ZnPd4Sc2Y (R-3m, rhombohedral), (11-20) surface plane, 6.8 Å slab
functional: DFT-HSE06
E_vac − E_F: 3.60 eV